Calculated properties

Q: What does revPBE give for Te8WZr (P422, no. 89) (remark: doubtful: it includes the strain energy of another functional's geometry)?
A: The formation energy is -0.23 eV/atom.

Task: estimate the PET-MAD-S 1.6+D3(BJ) (machine-learned potential) result for HfSSe (P3m1).
Answer: formation energy -1.72 eV/atom

Q: What does MACE-MPA-0 (machine-learned potential) give for HfZr2TiO8 (Amm2)?
A: The formation energy is -3.40 eV/atom.

Q: What does DFT-PBEsol give for HfMoN2 (P-3m1, no. 164)?
A: The formation energy is -1.01 eV/atom.

Q: What does PBE+U give for BeCsF6Ni (Imma, no. 74)?
A: The formation energy is -2.67 eV/atom.

Task: estimate the DFT-PBE result for In2MnPbTe4 (I-42m, no. 121) (remark: doubtful: it includes the strain energy of another functional's geometry).
Answer: formation energy -0.12 eV/atom

Q: What does WC give for LaLuNb2O8 (C2, no. 5) (remark: doubtful: it includes the strain energy of another functional's geometry)?
A: The formation energy is -3.20 eV/atom.

Q: What does DFT-PBE give for Cs3CdCl5 (I4/mcm)?
A: The formation energy is -1.79 eV/atom.